[r2SCAN ΔSCF] amorphous phase of InGaZnO4 (270 K/ps quench), O atom (neighbours Zn at 1.90 Å (which has 4 O), Zn at 1.98 Å (4 O), Zn at 2.01 Å (4 O), Zn at 2.04 Å (4 O); 2.97 Å from the defect) at an O vacancy holding one H (charge +1; as H on metal; the missing O was bonded to 2 In and 2 Zn; nearest metals In at 1.9 Å, In at 2.4 Å, Zn at 2.8 Å, Zn at 2.8 Å and Zn at 3.0 Å) (remark: not checked against measurements; a learned potential made the glass; without the cell's charged background, about 0.2 eV higher per unit of positive charge): core-level O 1s binding-energy shift (relative to its element's mean in the defect-free film) = 0.75 eV